Computed values

Calculations on an O atom (bonded to 1 Ga and 3 Zn; 2.89 Å from the defect) at interstitial H (charge -1; as H on metal; nearest metals Ga at 1.5 Å, In at 2.3 Å, Zn at 2.5 Å, Zn at 2.5 Å and Zn at 3.1 Å) in amorphous In-Ga-Zn oxide (In:Ga:Zn = 1:1:4) with r²SCAN (remark: not checked against measurements; a learned potential made the glass; usually not the lowest form at this charge; includes a lasting rearrangement of the glass; without the cell's charged background, about 0.2 eV higher per unit of positive charge; with the core hole its sign may differ) yield an initial-state chemical shift of the O 1s binding energy from its mean in the defect-free film of 0.22 eV and an initial-state O 1s core-level shift (CLS) from the same atom's binding energy in the pristine structure of 0.21 eV.
Calculations on an O atom (bonded to 4 Zn; 3.23 Å from the defect) at interstitial H (charge -1; as a hydroxyl; nearest metals In at 2.5 Å, In at 2.5 Å, In at 2.6 Å, Zn at 2.9 Å and Ga at 3.1 Å) in amorphous InGaZnO4 with r²SCAN (remark: not checked against measurements; a learned potential made the glass; metals trap two of the electrons, and in HSE06 such forms are almost never as stable as charge +1; includes a lasting rearrangement of the glass; without the cell's charged background, about 0.2 eV higher per unit of positive charge; with the core hole its sign may differ) yield an initial-state chemical shift of the O 1s binding energy from its mean in the defect-free film of 0.22 eV and an initial-state O 1s core-level shift (CLS) from the same atom's binding energy in the pristine structure of 0.03 eV.
Calculations on an O atom (bonded to 1 Ga and 3 Zn; to 1 Ga and 2 Zn without the defect; 3.53 Å from the defect) at interstitial H (charge +1; as a hydroxyl; nearest metals Zn at 2.2 Å, Zn at 2.4 Å, Ga at 2.4 Å, Zn at 2.5 Å and Zn at 2.5 Å) in amorphous In-Ga-Zn-O (In:Ga:Zn = 1:3:2) with r²SCAN (remark: not checked against measurements; a learned potential made the glass; without the cell's charged background, about 0.2 eV higher per unit of positive charge; with the core hole its sign may differ) yield an initial-state chemical shift of the O 1s binding energy from its mean in the defect-free film of 0.07 eV and an initial-state O 1s core-level shift (CLS) from the same atom's binding energy in the pristine structure of 0.71 eV.
With r²SCAN, we obtain for an O atom (bonded to 2 Ga and 1 Zn; 2.92 Å from the defect) at an O vacancy holding two H (charge +2; as one H on metal and a hydroxyl; the missing O was bonded to 1 Ga and 3 Zn; nearest metals Zn at 1.8 Å, Zn at 1.9 Å, Zn at 2.1 Å, Ga at 2.4 Å and In at 3.4 Å) in amorphous In-Ga-Zn oxide (In:Ga:Zn = 1:2:1) (remark: not checked against measurements; a learned potential made the glass; without the cell's charged background, about 0.2 eV higher per unit of positive charge; with the core hole its sign may differ) an initial-state chemical shift of the O 1s binding energy from its mean in the defect-free film of 0.35 eV and an initial-state O 1s core-level shift (CLS) from the same atom's binding energy in the pristine structure of 0.50 eV.
With r²SCAN, we obtain for an O atom (bonded to 2 In and 1 Ga; 2.94 Å from the defect) at an O vacancy holding one H (charge -1; as H on metal; the missing O was bonded to 3 In; nearest metals Ga at 1.6 Å, In at 2.1 Å, In at 2.1 Å, In at 2.2 Å and In at 3.9 Å) in amorphous In-Ga-Zn-O (In:Ga:Zn = 10:1:1) (remark: not checked against measurements; a learned potential made the glass; it may ionize in a larger cell; metals trap two of the electrons, and in HSE06 such forms are almost never as stable as charge +1; without the cell's charged background, about 0.2 eV higher per unit of positive charge; with the core hole its sign may differ) an initial-state chemical shift of the O 1s binding energy from its mean in the defect-free film of 0.03 eV and an initial-state O 1s core-level shift (CLS) from the same atom's binding energy in the pristine structure of 0.09 eV.
With r²SCAN, we obtain for an O atom (bonded to 4 In; 3.54 Å from the defect) at interstitial H (charge -1; as a hydroxyl; nearest metals In at 2.7 Å, In at 2.7 Å, In at 2.8 Å, In at 3.0 Å and In at 3.1 Å) in amorphous In2O3 (remark: not checked against measurements; a learned potential made the glass; it may ionize in a larger cell; metals trap two of the electrons, and in HSE06 such forms are almost never as stable as charge +1; without the cell's charged background, about 0.2 eV higher per unit of positive charge; with the core hole its sign may differ) an initial-state chemical shift of the O 1s binding energy from its mean in the defect-free film of -0.09 eV and an initial-state O 1s core-level shift (CLS) from the same atom's binding energy in the pristine structure of -0.06 eV.
Calculations on an O atom (bonded to 1 In and 3 Zn; 3.96 Å from the defect) at an O vacancy holding one H (charge -1; as H on metal; the missing O was bonded to 2 In and 1 Zn; nearest metals In at 1.9 Å, Zn at 2.1 Å, In at 2.2 Å, In at 3.2 Å and Zn at 3.6 Å) in amorphous In-Zn oxide (In:Zn = 1:1) with r²SCAN (remark: not checked against measurements; a learned potential made the glass; the structure isn't a minimum in HSE06; it may ionize in a larger cell; metals trap two of the electrons, and in HSE06 such forms are almost never as stable as charge +1; without the cell's charged background, about 0.2 eV higher per unit of positive charge; with the core hole its sign may differ) yield an initial-state chemical shift of the O 1s binding energy from its mean in the defect-free film of -0.31 eV and an initial-state O 1s core-level shift (CLS) from the same atom's binding energy in the pristine structure of -0.13 eV.
Calculations on an O atom (bonded to 3 In and 1 Ga; 2.97 Å from the defect) at interstitial H (charge -1; as a hydroxyl; nearest metals Zn at 2.4 Å, In at 2.5 Å, Zn at 2.7 Å, Zn at 2.7 Å and In at 2.9 Å) in amorphous In-Ga-Zn-O (In:Ga:Zn = 2:1:2) with r²SCAN (remark: not checked against measurements; a learned potential made the glass; metals trap two of the electrons, and in HSE06 such forms are almost never as stable as charge +1; includes a lasting rearrangement of the glass; without the cell's charged background, about 0.2 eV higher per unit of positive charge; with the core hole its sign may differ) yield an initial-state chemical shift of the O 1s binding energy from its mean in the defect-free film of 0.28 eV and an initial-state O 1s core-level shift (CLS) from the same atom's binding energy in the pristine structure of 0.10 eV.
Calculations on an O atom (bonded to 3 Ga; 3.16 Å from the defect) at interstitial H (charge -1; as a hydroxyl; nearest metals Ga at 2.5 Å, Ga at 2.5 Å, Ga at 2.6 Å, Ga at 2.7 Å and Ga at 2.7 Å) in amorphous Ga2O3 with r²SCAN (remark: not checked against measurements; a learned potential made the glass; metals trap two of the electrons, and in HSE06 such forms are almost never as stable as charge +1; includes a lasting rearrangement of the glass; without the cell's charged background, about 0.2 eV higher per unit of positive charge; with the core hole its sign may differ) yield an initial-state chemical shift of the O 1s binding energy from its mean in the defect-free film of -0.10 eV and an initial-state O 1s core-level shift (CLS) from the same atom's binding energy in the pristine structure of -0.23 eV.
Calculations on an O atom (bonded to 2 In, 1 Ga and 1 Zn; 3.90 Å from the defect) at interstitial H (charge -1; as a hydroxyl; nearest metals Zn at 2.3 Å, Ga at 2.5 Å, In at 2.7 Å, In at 2.7 Å and In at 2.7 Å) in amorphous In-Ga-Zn-O (In:Ga:Zn = 3:2:1) with r²SCAN (remark: not checked against measurements; a learned potential made the glass; it may ionize in a larger cell; metals trap two of the electrons, and in HSE06 such forms are almost never as stable as charge +1; includes a lasting rearrangement of the glass; without the cell's charged background, about 0.2 eV higher per unit of positive charge; with the core hole its sign may differ) yield an initial-state chemical shift of the O 1s binding energy from its mean in the defect-free film of 0.43 eV and an initial-state O 1s core-level shift (CLS) from the same atom's binding energy in the pristine structure of 0.06 eV.
Calculations on an O atom (bonded to 1 In and 3 Zn; 2.70 Å from the defect) at interstitial H (charge -1; as H on metal; nearest metals Zn at 1.7 Å, Zn at 1.8 Å, In at 2.7 Å, Zn at 2.7 Å and Zn at 2.9 Å) in amorphous ternary oxide containing indium and zinc in a mole ratio of 1 to 3 with r²SCAN (remark: not checked against measurements; a learned potential made the glass; usually not the lowest form at this charge; without the cell's charged background, about 0.2 eV higher per unit of positive charge; with the core hole its sign may differ) yield an initial-state chemical shift of the O 1s binding energy from its mean in the defect-free film of -0.08 eV and an initial-state O 1s core-level shift (CLS) from the same atom's binding energy in the pristine structure of -0.20 eV.
With r²SCAN, we obtain for an O atom (bonded to 2 In and 2 Zn; 3.27 Å from the defect) at an O vacancy (charge +2; the missing O was bonded to 1 In and 2 Zn; nearest metals Zn at 2.2 Å, In at 2.6 Å, Zn at 2.9 Å, Zn at 3.2 Å and In at 3.2 Å) in amorphous In-Ga-Zn-O (In:Ga:Zn = 3:1:2) (remark: not checked against measurements; a learned potential made the glass; without the cell's charged background, about 0.2 eV higher per unit of positive charge; with the core hole its sign may differ) an initial-state chemical shift of the O 1s binding energy from its mean in the defect-free film of -0.07 eV and an initial-state O 1s core-level shift (CLS) from the same atom's binding energy in the pristine structure of 0.15 eV.
With r²SCAN, we obtain for an O atom (bonded to 4 Zn; 3.46 Å from the defect) at an O vacancy (charge +2; the missing O was bonded to 2 In and 2 Zn; nearest metals In at 1.8 Å, Zn at 2.2 Å, Zn at 2.5 Å, In at 2.9 Å and Zn at 3.2 Å) in amorphous In-Zn oxide (In:Zn = 1:5) (remark: not checked against measurements; a learned potential made the glass; without the cell's charged background, about 0.2 eV higher per unit of positive charge; with the core hole its sign may differ) an initial-state chemical shift of the O 1s binding energy from its mean in the defect-free film of 0.15 eV and an initial-state O 1s core-level shift (CLS) from the same atom's binding energy in the pristine structure of -0.02 eV.
With r²SCAN, we obtain for an O atom (bonded to 2 In and 2 Ga; 3.86 Å from the defect) at interstitial H (charge +1; as a hydroxyl; nearest metals In at 2.6 Å, In at 2.7 Å, In at 2.7 Å, In at 3.0 Å and Ga at 3.0 Å) in amorphous In-Ga oxide (In:Ga = 1:1) (remark: not checked against measurements; a learned potential made the glass; includes a lasting rearrangement of the glass; without the cell's charged background, about 0.2 eV higher per unit of positive charge; with the core hole its sign may differ) an initial-state chemical shift of the O 1s binding energy from its mean in the defect-free film of 0.09 eV and an initial-state O 1s core-level shift (CLS) from the same atom's binding energy in the pristine structure of -0.05 eV.
Calculations on an O atom (bonded to 3 Ga; 2.62 Å from the defect) at an O vacancy holding one H (charge +1; as H on metal; the missing O was bonded to 1 In, 2 Ga and 1 Zn; nearest metals Ga at 2.0 Å, Ga at 2.2 Å, Zn at 2.2 Å, In at 2.6 Å and Ga at 2.9 Å) in amorphous In-Ga-Zn-O (In:Ga:Zn = 2:3:1) with r²SCAN (remark: not checked against measurements; a learned potential made the glass; includes a lasting rearrangement of the glass; without the cell's charged background, about 0.2 eV higher per unit of positive charge; with the core hole its sign may differ) yield an initial-state chemical shift of the O 1s binding energy from its mean in the defect-free film of 0.12 eV and an initial-state O 1s core-level shift (CLS) from the same atom's binding energy in the pristine structure of -0.37 eV.
With r²SCAN, we obtain for an O atom (bonded to 2 In and 1 Zn; 2.77 Å from the defect) at an O vacancy holding one H (charge -1; as H on metal; the missing O was bonded to 3 In and 1 Zn; nearest metals In at 1.8 Å, In at 2.0 Å, Zn at 2.1 Å, In at 3.2 Å and In at 3.4 Å) in amorphous ternary oxide containing indium and zinc in a mole ratio of 2 to 1 (remark: not checked against measurements; a learned potential made the glass; it may ionize in a larger cell; metals trap two of the electrons, and in HSE06 such forms are almost never as stable as charge +1; includes a lasting rearrangement of the glass; without the cell's charged background, about 0.2 eV higher per unit of positive charge; with the core hole its sign may differ) an initial-state chemical shift of the O 1s binding energy from its mean in the defect-free film of 0.15 eV and an initial-state O 1s core-level shift (CLS) from the same atom's binding energy in the pristine structure of 0.08 eV.
With r²SCAN, we obtain for an O atom (bonded to 1 In, 1 Ga and 2 Zn; 2.97 Å from the defect) at an O vacancy holding two H (charge +2; as one H on metal and a hydroxyl; the missing O was bonded to 4 In; nearest metals In at 2.0 Å, In at 2.3 Å, In at 2.4 Å, In at 2.7 Å and In at 3.6 Å) in amorphous In-Ga-Zn oxide (In:Ga:Zn = 2:1:1) (remark: not checked against measurements; a learned potential made the glass; without the cell's charged background, about 0.2 eV higher per unit of positive charge; with the core hole its sign may differ) an initial-state chemical shift of the O 1s binding energy from its mean in the defect-free film of -0.03 eV and an initial-state O 1s core-level shift (CLS) from the same atom's binding energy in the pristine structure of 0.24 eV.
Calculations on an O atom (bonded to 2 In and 1 Ga; 3.15 Å from the defect) at interstitial H (charge -1; as H on metal; nearest metals In at 1.9 Å, In at 1.9 Å, In at 2.8 Å, In at 3.0 Å and In at 3.3 Å) in amorphous In-Ga oxide (In:Ga = 2:1) with r²SCAN (remark: not checked against measurements; a learned potential made the glass; usually not the lowest form at this charge; includes a lasting rearrangement of the glass; without the cell's charged background, about 0.2 eV higher per unit of positive charge; with the core hole its sign may differ) yield an initial-state chemical shift of the O 1s binding energy from its mean in the defect-free film of -0.02 eV and an initial-state O 1s core-level shift (CLS) from the same atom's binding energy in the pristine structure of -0.02 eV.
With r²SCAN, we obtain for an O atom (bonded to 1 In and 2 Ga; to 2 In and 2 Ga without the defect; 2.85 Å from the defect) at interstitial H (charge -1; as a hydroxyl; nearest metals In at 2.6 Å, In at 2.7 Å, Ga at 2.9 Å, Ga at 3.0 Å and Ga at 3.2 Å) in amorphous ternary oxide containing indium and gallium in a mole ratio of 1 to 2 (remark: not checked against measurements; a learned potential made the glass; metals trap two of the electrons, and in HSE06 such forms are almost never as stable as charge +1; includes a lasting rearrangement of the glass; without the cell's charged background, about 0.2 eV higher per unit of positive charge; with the core hole its sign may differ) an initial-state chemical shift of the O 1s binding energy from its mean in the defect-free film of -0.52 eV and an initial-state O 1s core-level shift (CLS) from the same atom's binding energy in the pristine structure of -0.64 eV.
With r²SCAN, we obtain for an O atom (bonded to 1 In and 2 Ga; 3.78 Å from the defect) at an O vacancy holding two H (charge 0; as two H on metals; the missing O was bonded to 3 In; nearest metals In at 2.0 Å, In at 2.2 Å, In at 2.3 Å, Ga at 3.0 Å and Zn at 3.1 Å) in amorphous In-Ga-Zn oxide (In:Ga:Zn = 4:2:3) (remark: not checked against measurements; a learned potential made the glass; with the core hole its sign may differ) an initial-state chemical shift of the O 1s binding energy from its mean in the defect-free film of 0.59 eV and an initial-state O 1s core-level shift (CLS) from the same atom's binding energy in the pristine structure of 0.18 eV.
Calculations on an O atom (bonded to 1 In, 1 Ga and 1 Zn; to 1 In and 2 Ga without the defect; 3.77 Å from the defect) at interstitial H (charge -1; as a hydroxyl; nearest metals Zn at 2.5 Å, Ga at 2.5 Å, Zn at 2.5 Å, In at 2.6 Å and In at 2.8 Å) in amorphous In-Ga-Zn-O (In:Ga:Zn = 3:1:1) with r²SCAN (remark: not checked against measurements; a learned potential made the glass; it may ionize in a larger cell; metals trap two of the electrons, and in HSE06 such forms are almost never as stable as charge +1; includes a lasting rearrangement of the glass; without the cell's charged background, about 0.2 eV higher per unit of positive charge; with the core hole its sign may differ) yield an initial-state chemical shift of the O 1s binding energy from its mean in the defect-free film of -0.48 eV and an initial-state O 1s core-level shift (CLS) from the same atom's binding energy in the pristine structure of -0.69 eV.
Calculations on an O atom (bonded to 4 Zn; 3.57 Å from the defect) (the lower in shift of 2 such) at an O vacancy (charge 0; the missing O was bonded to 4 Zn; nearest metals Zn at 1.5 Å, Zn at 1.7 Å, Zn at 2.0 Å, Zn at 2.1 Å and Zn at 2.8 Å) in amorphous ternary oxide containing gallium and zinc in a mole ratio of 1 to 5 with r²SCAN (remark: not checked against measurements; a learned potential made the glass; with the core hole its sign may differ) yield an initial-state chemical shift of the O 1s binding energy from its mean in the defect-free film of 0.02 eV and an initial-state O 1s core-level shift (CLS) from the same atom's binding energy in the pristine structure of 0.00 eV.
Calculations on an O atom (bonded to 1 Ga and 2 Zn; 1.91 Å from the defect) at interstitial H (charge -1; as a hydroxyl; nearest metals Ga at 2.5 Å, In at 2.7 Å, Ga at 2.8 Å, In at 3.0 Å and Zn at 3.1 Å) in amorphous In-Ga-Zn-O (In:Ga:Zn = 1:1:2) with r²SCAN (remark: not checked against measurements; a learned potential made the glass; the structure isn't a minimum in HSE06; metals trap two of the electrons, and in HSE06 such forms are almost never as stable as charge +1; includes a lasting rearrangement of the glass; without the cell's charged background, about 0.2 eV higher per unit of positive charge; with the core hole its sign may differ) yield an initial-state chemical shift of the O 1s binding energy from its mean in the defect-free film of -0.13 eV and an initial-state O 1s core-level shift (CLS) from the same atom's binding energy in the pristine structure of 0.15 eV.
With r²SCAN, we obtain for an O atom (bonded to 1 In, 1 Ga and 1 Zn; 2.91 Å from the defect) at interstitial H (charge +1; as a hydroxyl; nearest metals Ga at 2.2 Å, Ga at 2.5 Å, Ga at 2.7 Å, In at 2.8 Å and Ga at 3.3 Å) in amorphous In-Ga-Zn-O (In:Ga:Zn = 2:2:1) (remark: not checked against measurements; a learned potential made the glass; without the cell's charged background, about 0.2 eV higher per unit of positive charge; with the core hole its sign may differ) an initial-state chemical shift of the O 1s binding energy from its mean in the defect-free film of 0.10 eV and an initial-state O 1s core-level shift (CLS) from the same atom's binding energy in the pristine structure of 0.21 eV.